DFT-r2SCAN run on a-InGaZnO4 (low density, 5.24 g/cc), O atom (bonded to 2 In, 1 Ga and 1 Zn; to 1 In, 1 Ga and 1 Zn without the defect; 3.79 Å from the defect) at an O vacancy (charge +2; the missing O was bonded to 1 In, 1 Ga and 1 Zn; nearest metals Zn at 2.2 Å, Ga at 3.0 Å, Zn at 3.4 Å, In at 3.4 Å and Zn at 3.4 Å) (remark: such values missed their lab check; a learned potential made the glass; the structure isn't a minimum in HSE06; includes a lasting rearrangement of the glass) finished: NQCC C_Q for ¹⁷O = 3.16 MHz, asymmetry parameter of the nuclear quadrupole interaction = 0.87